{"compound": "Cu2 Mg1(10-10) slab", "space_group": "P63/mmc", "method": "PET-MAD, on structures that it relaxed and DFT didn't", "remark": "on (10−10), O next to Cu and Mg, H to Cu", "co-adsorption energy of neighbouring H2O fragments from a machine-learning interatomic potential at its own optimised geometries [eV]": -2.27}